the gas-phase protolysis PtF6 + CH3SH → Pt(CH3S)F5 + HF by ωB97X-D3(BJ) (remark: a species has a lower, rearranged form; a species is a high-lying triplet, not what would really form) -> Pt-S distance (new bond in the first product) 2.30 Å, Pt-S Mayer bond order (new bond in the first product) 0.76, Hirshfeld charge on the Pt in the first product 0.83 e